DFT results

- first intermediate of Al–N bond scission in Al(OH)F(H₂O)-NHAl(OH)₂(H₂O) (AlN cluster model) by aqueous HF₂⁻, 3 further explicit waters, etchant at 1 mol/L, a path on which the metal first binds the new group; at this point: with the bond whole and a new group other than water on the metal: ωB97M-V/SMD//B3LYP-D4 bond order (Wiberg) of the Al–N linkage to the departing fragment 0.40, central Al atomic charge (IAO) 1.50 e, partial charge on the leaving nitrogen from intrinsic atomic orbital analysis -1.04 e
- intermediate in the aqueous cleavage of the Al-N bond of Al(NH2)2(NH3)-NHAl(NH2)2(NH3) (a cluster model of AlN) by H2O2 (keeping its O-O bond), 3 further explicit waters, etchant at 1 mol/L, a path on which the metal first binds the new group; at this point: with the bond whole and a new group other than water on the metal: ωB97M-V/SMD//B3LYP-D4 bond order (Wiberg) of the Al–N linkage to the departing fragment 0.41, central Al atomic charge (IAO) 1.35 e, partial charge on the leaving nitrogen from intrinsic atomic orbital analysis -0.99 e